DFT results

zuktamrurite (iron diphosphide), (001)-oriented surface, nonmagnetic calculation
functional: r2SCAN meta-GGA
surface formation energy: 2.00 J/m^2

(001) Na2PtS2 surface [No. 36]
functional: r²SCAN+rVV10
surface formation energy: 0.39 J/m^2

VSn2 [No. 70], u: 5.9, double counting: fixed, bands: pbesol, kelvin: 600
functional: PBEsol+DMFT at 600 K with U = 5.9 eV and a fixed double counting
magnetic-ion PDOS normalized to the total DOS at the poorer DMFT gap edge (0 when the gap is absent or determined by a wide band): 0.00 %

LiAu3In [No. 8]
functional: r2SCAN meta-GGA
magnetization M: 0.00 μB/atom

CoTe [P63/mmc]
functional: r2SCAN meta-GGA
modulus of rigidity (G): 45 GPa
E: 114 GPa

delafossite copper tantalum nitride [No. 166]
functional: r2SCAN meta-GGA
magnetization M: 0.00 μB/atom

(150) RaSbO2I surface [No. 63]
functional: r²SCAN+rVV10
surface formation energy: 0.42 J/m^2

Th2NbB6C3 [P6/mmm], (10-11) surface
functional: DFT (PBEsol)
surface formation energy: 2.19 J/m^2

Er6MnTe2 [No. 189]
functional: r2SCAN meta-GGA
remark: 4f moments left out
magnetization M: 0.11 μB/atom

(113) SrIr2GaSi surface [No. 129]
functional: r2SCAN meta-GGA
surface formation energy: 1.41 J/m^2

(10-10) diiron silicide surface [No. 164]
functional: r2SCAN meta-GGA
WF: 4.55 eV

NaCaYCdF8 [No. 119]
functional: r2SCAN meta-GGA
K0: 87 GPa

LiCuTe [No. 129]
functional: HSE06 hybrid DFT
calculated band gap Eg: 2.27 eV

Y2V3O9 [No. 4]
functional: r²SCAN+U
calculated bandgap of the Li-filled structure: 0.45 eV

Mg2HgZnSe4 [No. 121]
functional: r²SCAN+rVV10
magnetization M: 0.00 μB/atom

TaIr2Zn [No. 139]
functional: r2SCAN meta-GGA
magnetization M: 0.00 μB/atom

Sc2CuS [No. 166]
functional: the RPA on formation and cohesion (on r²SCAN's orbitals)
RPA energy of formation ΔEf: -1.03 eV/atom
cohesive energy in the random-phase approximation: 4.50 eV/atom

HfTiAs [No. 62]
functional: r2SCAN meta-GGA
remark: the magnetic order is undecided
maximum magnetic moment on an individual atom: 0.29 μ_B
magnetization: 0.00 T
magnitude of the spin polarization at the Fermi level: 0.00 %
lowest energy among non-FM spin configurations, referenced to FM: -1 meV per magnetic atom

Ti6Fe7Al16 [No. 225]
functional: r2SCAN meta-GGA
mean atomic volume: 14.4 Å³ per atom

Fe9Ga7O24 [No. 1]
functional: HSE06 hybrid DFT
calculated band gap Eg: 3.49 eV

Sr2EuBiO6 [No. 14]
functional: r2SCAN meta-GGA
formation energy: -2.47 eV/atom

orthorhombic platinum monogermanide
functional: r2SCAN meta-GGA
modulus of rigidity (G): 63 GPa
E: 167 GPa

Ca3C3Br2 [No. 63]
functional: HSE06 hybrid DFT
calculated min. direct gap: 2.05 eV

TiVGaN [P63mc]
functional: r2SCAN meta-GGA
mean atomic volume: 12.3 Å³ per atom